DFT results

Bi3 Hf4 Te1 (space group P4mm, No. 99); r2SCAN+rVV10; G: 28 GPa; E: 70 GPa
Er1 In1 Rh1 (space group P-62m, No. 189); DFT (LDA); G: 37 GPa; E: 102 GPa